With r²SCAN+rVV10, we obtain for the (100) orthorhombic Cd1 F1 H1 O1 surface (Pmn2_1, orthorhombic) (film thickness 12.1 Å) a surface energy of 0.9 J/m². With DFT (PBEsol), we obtain for the (100) rutile-type iridium oxide surface (film thickness 11.2 Å) a surface energy of 2.2 J/m². With DFT (PBEsol), we obtain for the (101) surface of K2OsO2Cl4 (I4/mmm) (21.7 Å film) a surface energy of 0.1 J/m². With HSE12s+SOC, we obtain for the (110) surface of Sr2Ta2O7 (C2/m) (16.7 Å film) (remark: doubtful: it includes the strain energy of another functional's geometry) a surface energy of 0.6 J/m². Calculations on the (100) tetragonal ordered In0.5Al0.5Se surface (I4/mcm, tetragonal) (film thickness 4.1 Å) with DFT (r2SCAN) yield a surface energy of 0.3 J/m². With WC, we obtain for the (110) orthorhombic Ag2 Sc1 Zn1 surface (Cmcm, orthorhombic) (film thickness 10.2 Å) (remark: doubtful: it includes the strain energy of another functional's geometry) a surface energy of 1.1 J/m². Calculations on the (110) surface of LaY4Ag (P4/mmm) (10.1 Å film) with hybrid DFT (HSE06) (remark: doubtful: it includes the strain energy of another functional's geometry) yield a surface energy of 0.8 J/m². With DFT (PBEsol), we obtain for the (100) monoclinic ordered AgIn0.5Ga0.5SeTe surface (C2, monoclinic) (film thickness 12.5 Å) a surface energy of 0.5 J/m².